Formula & Symmetry & System & Functional & Result \\
\hline
Sc2Si4O11 & C2/c & - & an optimally tuned hybrid & calculated E$_{g}$ 8.5 eV \\
tetragonal MnAlSi & P4/nmm, no. 129 & (112) slab & r2SCAN meta-GGA & work function 4.6 eV \\